Computed values

[hybrid DFT (HSE06)] cubic strontium lutetium oxide (SrLu2O4) (space group Fd-3m): calculated energy gap = 4.91 eV
[OFR2] SrCa2S3 (space group P-3m1): calculated energy gap = 2.46 eV
[vdW-DF2] Hf5TiMo2Ga4 (space group Cm) (remark: doubtful: it includes the strain energy of another functional's geometry): energy relative to the composition-weighted average of Ti3MoGa2 and Hf3MoGa2 in their Cmmm forms = 15.66 meV atom⁻¹
[DFT (PBEsol)] Ruddlesden-Popper Ba2ZrO4 (space group I4/mmm), (001)-plane biaxial strain: -3%: E_strained − E_unstrained = 25.04 meV atom⁻¹, mean in-plane stress σ∥ (positive = tensile) = -8.631 GPa